MACE-MPA-0 (machine-learned potential) run on CSi11 (#156) finished: isotropic shear modulus μ (Hill approximation) = 46.38 GPa, Young's modulus E in the Hill approximation = 118.3 GPa, second-order elastic constant C11 = 155.2 GPa, second-order elastic constant C12 = 54.94 GPa, second-order elastic constant C13 = 47.56 GPa, second-order elastic constant C33 = 180.1 GPa
DFT (PBEsol) run on LiAsF6 (#148), +1.12% shear strain between [11-20] and [1-100] finished: static dielectric constant = 5.7
DFT (PBE) run on Al4GaSb5 (#8), -2.4% biaxial strain in the (100) plane finished: maximum first-shell Sb–neighbour separation r_max = 2.692 Å, (100) out-of-plane strain = 1.586 %
DFT (PBE) run on Sn2Au2CuAg3 (#38) finished: DOS within ~0.2 eV of E_F = 0.265 states/eV per atom
HSE06@PBE run on SnF2 (Fm-3m), on the lattice of PbF2 finished: calculated minimum vertical band gap = 4.536 eV
PET-MAD-S 1.6 (machine-learned potential) run on W3V2N5 (#187) finished: lowest zone-center optical phonon frequency (negative if imaginary) = 68.61 1/cm
SevenNet-0 (machine-learned potential) run on AlInSc2O6 (#187) finished: average volume per atom = 12.0 Å3/atom
DFT (PBE) run on WHfSi2O8 (Pm) finished: crystallographic density D_x = 7.573 g/cm3, average nearest-neighbor distance = 1.877 Å, lattice parameter along the a axis = 4.570 Å, unit-cell edge length b = 2.826 Å, c-axis length = 9.279 Å, cell angle beta (conventional cell) = 90.80 degrees
DFT (PBE) run on PtIn2 (Fm-3m) (remark: without LO-TO splitting) finished: maximum zone-center phonon frequency (no LO-TO splitting) = 130 1/cm
DFT (PBE) run on Hf2Pb2P3Cl3 (#187) finished: formation energy from the elements = -0.60 eV/atom
PW91 run on Sn4S5Se3, sheet, +1% uniaxial strain in its plane, at right angles to a shortest lattice vector, other dimensions held (remark: doubtful) finished: ionization energy = 6.21 eV
DFT-LDA run on VNb4N5 (#139) finished: calculated bandgap energy = 0.00 eV
DFT (PBEsol) run on TaZr2 (#156) finished: formation energy from the elements = 0.13 eV/atom
HSE06 hybrid DFT run on CdO, isolated sheet, on the lattice of SnO finished: calculated bandgap energy = 1.63 eV
PW91 run on Al2TaNbO8 (Cm) finished: calculated minimum vertical band gap = 3.826 eV
SevenNet-l3i5+D3(BJ) (machine-learned potential) run on B2NP (#187) (remark: doubtful: it relaxed to a cell whose proportions differ from the given one's by over 8%; without LO-TO splitting) finished: maximum zone-center phonon frequency (no LO-TO splitting) = 1198 1/cm